* a-HfO2 surface at a coverage of 6.7 OH/nm², band of the O-H stretch of OH bonded to two Hf (the 2nd highest in wavenumber of 3 such; 2 modes per cell), 1.2 nm² surface cell: r2SCAN+rVV10 (remark: not checked against measurements; one small patch, and a learned potential made the glass) infrared intensity per cell for polarization perpendicular to the surface 63 km/mol
* gaseous HfI(NMe2)2, name: bis(dimethylamido)iodohafnium: ωB97M-V//ωB97X-D3(BJ) (remark: not checked against measurements) vertical IE 6.10 eV, first adiabatic ionization energy 5.94 eV, adiabatic electron affinity (AEA) 0.53 eV
* a-InGaZnO4 obtained at a quenching rate of 270 K ps⁻¹, Ga atom (bonded to 5 O; 3.86 Å from the defect) at an O vacancy (charge 0; the missing O was bonded to 2 In and 2 Zn; nearest metals Zn at 1.7 Å, In at 1.9 Å, In at 2.1 Å, Zn at 2.6 Å and Zn at 3.2 Å): r2SCAN (remark: not checked against measurements; a learned potential made the glass; with the core hole its sign may differ) initial-state chemical shift of the Ga 1s binding energy from its mean in the defect-free film -0.08 eV, initial-state Ga 1s core-level shift (CLS) from the same atom's binding energy in the pristine structure 0.09 eV
* amorphous Ta2O5 with 4.7×10¹⁴ OH/cm², reaction O-H* + hexyne → O-(hexyne·H)* (hexyne = 3-hexyne), surface cell area 1.27 nm², p = 10 Pa: transition-state theory on HSE06-D3(BJ)//r2SCAN+rVV10 (remark: r2SCAN+rVV10 missed its lab check on sticking probabilities; a lower path may exist; one patch of a glass that a learned potential made; the saddle may be that of another motion; the slab has a lower form) log10 of the net turnover frequency in s⁻¹ at 150 °C, neglecting competing reactions -8.2, log10 of the net turnover frequency in s⁻¹ at 250 °C, neglecting competing reactions -6.8, log10 of the net turnover frequency in s⁻¹ at 350 °C, neglecting competing reactions -6.0, log10 of the net turnover frequency in s⁻¹ at 450 °C, neglecting competing reactions -5.3
* reaction Ta(N(CH3)2)3(NH3)* → Ta(N(CH3)2)2(NH3)* + N(CH3)2* on N-terminated ε-TaN(10-11): harmonic transition-state theory on r2SCAN+rVV10//rev-vdW-DF2 (remark: the same calculation in rev-vdW-DF2 missed its lab check on barriers) log10 kf(200 °C) in s⁻¹ 8.5, log10 kf(300 °C) in s⁻¹ 9.3, log10 kf(400 °C) in s⁻¹ 9.9, 300 °C reverse rate constant per site at unit coverages, log10(k/s⁻¹) -1.5
* clean (100) surface of silicon with p(2×2) ordering of buckled dimers, F atom (bonded to C; one of 6 alike) of intact adsorbed hexafluoroacetylacetone (enol), at a coverage of 0.85/nm²: HSE06 ΔSCF on r2SCAN+rVV10 geometries (remark: its lab check passed, but had no case like this) F 1s core-level binding energy (CLBE, from the surface's pre-adsorption vacuum level, aligned to one measured peak) 693.07 eV
* Ru(0001), with a full layer of H in fcc hollows, reaction aniline → C6H6N* + H* (by C-H scission), 1.01 nm² cell: r2SCAN+rVV10 (remark: not checked against measurements) energy change from isolated reactants to adsorbed products, surface annealed 1.18 eV
* Sn(H3SiO4)(OH)5²⁻ ion in water solution, octahedral, singlet, ligand bound by 1 O, protonated at O ×3; ligand, in any protonation state: silicate: ωB97M-V/SMD//B3LYP-D4 with 12 explicit outer waters total IAO charge on the outer water molecules -0.61 e
* water-solvated [SiF3(OH)(H2O)2] complex, singlet state, octahedral geometry: B3LYP-D4/C-PCM with 12 explicit outer waters mean length of the Si–F bonds 1.698 Å, mean Si–OH bond distance 1.700 Å, mean bond length ⟨Si–Ow⟩ 1.868 Å, number of H-bonds donated by the solute to the outer waters 5, nHB accepted from outer-shell waters 3
* alpha-quartz SiO2 [P3221], Al on Si's site, charge 0, spin 1/2, about C1 symmetry, nucleus: Si with 4 O at 1.59 to 1.67 Å, 1.67 Å from the atom with the most spin: HSE06 (remark: HSE06, which gave the structure, may spread the hole too far) spin density integrated over the atom's Voronoi cell -0.009 electrons, s-orbital spin population in the atom's PAW sphere -0.004 electrons, atomic p spin population ρp (PAW sphere) -0.009 electrons, atomic d spin population ρd (PAW sphere) -0.001 electrons
* Al(C2H5)3* + TiF4* ⟶ Al(C2H5)3F* + TiF3* step at the Al-terminated γ-TiAl (110) slab: optB88-vdW//rev-vdW-DF2 (remark: this method puts whole depositions too far uphill) surface reaction energy ΔE, each adsorbate in its own cell 0.40 eV
* magnesium-doped ZrO2 in the polar Pca2_1 phase, Mg on 3.12% of cation sites with compensating V_O on 1.56% of O sites, ε_biax = +2%, (001) film, one Zr31MgO63 SQS, monodomain, axes: 1 long, 3 along P (P = 0 in fluorite): r2SCAN+rVV10 (remark: not checked against measurements) stiffness coefficient C44 76 GPa, stiffness coefficient C55 61 GPa, stiffness coefficient C66 93 GPa